DFT results

formula & case & functional & remark & segregation energy relative to a substitutional site in bulk Cu (negative = favorable segregation) [eV] \\
\hline
Ti at the Σ9 (114)[1-10] symmetric tilt grain boundary in fcc Cu & substituting on the most compressed Cu site, one solute atom per 1.08 nm² & r2SCAN & this method missed its lab check & 0.13 \\